We ran DFT-PBEsol on LaNiPdAs2 (I-4m2) (+1% biaxial strain in the (110) plane) and found that its electronic DOS in a window of about ±0.2 eV centered on the Fermi energy is 0.400 states/eV per atom, its ΔE vs. the undeformed cell is 1.721 meV atom⁻¹ and its average in-plane normal stress (+ tensile, − compressive) is 1.518 GPa. We ran BLYP on TiNb2 (Fd-3m) and found that its electronic DOS in a window of about ±0.2 eV centered on the Fermi energy is 2.233 states/eV per atom.